Simulation summary

Compound	Symmetry	Case	Theory	Remark	Result
trigonal Zn2PCl	P3m1, #156	-3.6% isotropic strain within the (0001) plane	PBE+D3(BJ)	-	strain energy 26.59 meV atom⁻¹; mean in-plane stress σ∥ (positive = tensile) -5.631 GPa
tetragonal Fe2Co3Pt3	P-4m2, #115	under uniaxial strain of +1.2% in the [001] direction	EAM (force field)	-	strain energy 0.417 meV atom⁻¹; applied uniaxial stress (σ > 0 for tension) 0.932 GPa
MoAg6	Fm-3m	-0.5% uniaxial strain along [111]	EAM (force field)	-	strain energy 0.185 meV atom⁻¹; applied uniaxial stress (σ > 0 for tension) -0.623 GPa
rhombohedral Li2MgMn3O8	R-3m, #166	+2.4% strain along [0001], no Poisson relaxation	PET-OMat-S (machine-learned potential)	-	strain energy 2.902 meV atom⁻¹; applied uniaxial stress (σ > 0 for tension) 3.638 GPa
cubic LAH	P-43m, #215	+0.75% isotropic strain within the (110) plane	GGA-PBEsol	-	strain energy 0.059 meV atom⁻¹; mean in-plane stress σ∥ (positive = tensile) 0.256 GPa
monoclinic FeNbSe4	Cm, #8	-0.5% isotropic strain within the (100) plane	r²SCAN	doubtful: it includes the strain energy of another functional's geometry	strain energy 3.815 meV atom⁻¹
27R-carborundum	-	under uniaxial strain of +2.4% in the [1-100] direction	CHGNet 0.3.0 (machine-learned potential)	-	strain energy 3.048 meV atom⁻¹; applied uniaxial stress (σ > 0 for tension) 4.308 GPa
monoclinic InGa3As2Sb2	Pm, #6	-3% isotropic strain within the (001) plane	GGA-PBEsol	-	strain energy 18.59 meV atom⁻¹; mean in-plane stress σ∥ (positive = tensile) -3.727 GPa
t-zirconium oxide	-	+1.5% isotropic strain within the (110) plane	GGA-PBE	-	strain energy 4.984 meV atom⁻¹; mean in-plane stress σ∥ (positive = tensile) 4.844 GPa
rhombohedral Ge4Si3	R3m, #160	-1.2% isotropic strain within the (0001) plane	Tersoff (force field)	-	strain energy 3.816 meV atom⁻¹; mean in-plane stress σ∥ (positive = tensile) -2.440 GPa
YGaAl4N6	Cm	+1.5% biaxial strain in the (100) plane	GGA-PBEsol	-	strain energy 4.658 meV atom⁻¹; mean in-plane stress σ∥ (positive = tensile) 4.264 GPa
tetragonal K3NbO8	I-42m, #121	(100) plane strained biaxially by +3.6%, remaining dimensions unchanged	r²SCAN	-	strain energy 7.936 meV atom⁻¹; mean in-plane stress σ∥ (positive = tensile) 2.537 GPa
alpha-trisilicon tetranitride	P31c, #159	strained +4.5% in shear between [1-100] and [0001]	GGA-PBE	-	strain energy 8.430 meV atom⁻¹; tangential stress 5.614 GPa
cubic platinum	Fm-3m, #225	(001) plane strained biaxially by -1.5%, remaining dimensions unchanged	GFN1-xTB (tight binding)	-	strain energy 8.517 meV atom⁻¹; mean in-plane stress σ∥ (positive = tensile) -6.384 GPa
monoclinic Sn3Ge2SiN8	C2/m, #12	under uniaxial strain of +2% in the [001] direction	PET-OMat-S (machine-learned potential)	-	strain energy 4.477 meV atom⁻¹; applied uniaxial stress (σ > 0 for tension) 6.213 GPa
CoNb3S6	P6322	-1.5% biaxial strain in the (0001) plane	SevenNet-0 (machine-learned potential)	-	strain energy 5.711 meV atom⁻¹; mean in-plane stress σ∥ (positive = tensile) -3.708 GPa
orthorhombic MgZnO2	Pmn2_1, #31	under uniaxial strain of +1.5% in the [001] direction	GGA-PBE	-	strain energy 1.046 meV atom⁻¹; applied uniaxial stress (σ > 0 for tension) 1.974 GPa
WSnSe4	P-6m2	+2.4% biaxial strain in the (0001) plane, other dimensions held	LDA	doubtful	strain energy 13.64 meV atom⁻¹
tetragonal SnCSi6	P-42m, #111	+2.25% strain along [001], no Poisson relaxation	GFN1-xTB (tight binding)	-	strain energy 4.213 meV atom⁻¹; applied uniaxial stress (σ > 0 for tension) 2.947 GPa
tetragonal Zr2GeSiO8	I-4, #82	under uniaxial strain of -1.2% in the [001] direction	rigid-ion Morse (force field)	-	strain energy 1.645 meV atom⁻¹; applied uniaxial stress (σ > 0 for tension) -4.369 GPa
hexagonal Ti3Bi	P6_3/mmc, #194	+2% isotropic strain within the (0001) plane	PET-OMAD-S (machine-learned potential)	-	strain energy 7.581 meV atom⁻¹; mean in-plane stress σ∥ (positive = tensile) 3.233 GPa
trigonal Hg2Cd2S3Se	P3m1, #156	-1% isotropic strain within the (11-20) plane	r²SCAN	-	strain energy 1.311 meV atom⁻¹; mean in-plane stress σ∥ (positive = tensile) -0.707 GPa
tetragonal Fe5Co6Pt2Ni	P4mm, #99	+3% strain along [110], no Poisson relaxation	EAM (force field)	-	strain energy 10.47 meV atom⁻¹; applied uniaxial stress (σ > 0 for tension) 9.307 GPa
tetragonal Pb2CdSeTe2	I4mm, #107	+2% isotropic strain within the (001) plane	GGA-PBE	-	strain energy 6.894 meV atom⁻¹; mean in-plane stress σ∥ (positive = tensile) 1.725 GPa
In3GaN4	C2/m	-1.6% biaxial strain in the (001) plane	GGA-PBEsol	-	strain energy 7.227 meV atom⁻¹; mean in-plane stress σ∥ (positive = tensile) -6.081 GPa
M'-type yttrium orthotantalate	-	-0.8% isotropic strain within the (001) plane	GGA-PBE	-	strain energy 1.350 meV atom⁻¹; mean in-plane stress σ∥ (positive = tensile) -1.937 GPa
hexagonal Ge3Si	P6_3mc, #186	strained +3% in shear between [0001] and [1-100]	Tersoff (force field)	-	strain energy 3.221 meV atom⁻¹; tangential stress 1.561 GPa
trigonal VMoC	P3m1, #156	+1% isotropic strain within the (11-20) plane	SevenNet-l3i5 (machine-learned potential)	-	strain energy 2.446 meV atom⁻¹; mean in-plane stress σ∥ (positive = tensile) 3.265 GPa
MoSeTe	P63mc	-0.5% biaxial strain in the (0001) plane	PBE+D3(BJ)	-	strain energy 0.711 meV atom⁻¹; mean in-plane stress σ∥ (positive = tensile) -0.954 GPa
monoclinic InAlGa2N3P	Pm, #6	-3% isotropic strain within the (001) plane	GGA-PBE	-	strain energy 21.65 meV atom⁻¹; mean in-plane stress σ∥ (positive = tensile) -8.064 GPa
orthorhombic K2MnPI	Ima2, #46	(100) plane strained biaxially by +3%, remaining dimensions unchanged	MACE-MPA-0 (machine-learned potential)	not the ground state	strain energy 7.728 meV atom⁻¹; mean in-plane stress σ∥ (positive = tensile) 1.150 GPa
InGaN2	P-4m2	-1% uniaxial strain along [100]	GGA-PBEsol	-	strain energy 0.905 meV atom⁻¹; applied uniaxial stress (σ > 0 for tension) -2.071 GPa